Calculated properties

HSE06 hybrid DFT predicts that nitrogen substituting for selenium in rock-salt PbSe in Fm-3m, #225 has a nearest-neighbor N-Pb distance (charge state -1) of 2.29 Å and a displacement of N from the lattice site in charge state -1 of 0.46 Å.